1. LaPdGe2 in Cmcm: DFT-r2SCAN a-axis plasma energy 5.0 eV, b-axis plasma energy 3.0 eV, ħω_p,c 4.9 eV